Calculated properties

Within DFT (LDA), P substituting for As (site 2 of 4) in Mn4As6S3 [R3m] (1 in 12) (remark: doubtful: the average over energy may be far from the value at the Fermi level itself, and can even change the other way) is found to have a density of states within about 0.4 eV of the Fermi level of 0.299 states/eV per atom.
Within mTASK, a Mo atom occupying a Mn lattice site (Mo(Mn)) in MnIr3 [P-6m2] (1 of 9 replaced) is found to have a density of states within about 0.4 eV of the Fermi level of 0.860 states/eV per atom.
A neutral Ni-on-Zn antisite (Ni(Zn)) in RhNiZn2 [P4/mmm] (32-atom supercell) was studied in DFT-PBEsol, where its density of states within about 0.4 eV of the Fermi level equals 0.598 states/eV per atom, its spin polarisation near the Fermi level equals -6.57 %, its net spin moment of the cell equals 0.648 μB and its largest spin moment on one atom equals 0.319 μB.
Within DFT-r2SCAN, a Si atom occupying a Ge lattice site (Si(Ge)) in GaGeSb [P-3m1] (1 of 8 replaced) is found to have a density of states within about 0.4 eV of the Fermi level of 0.069 states/eV per atom.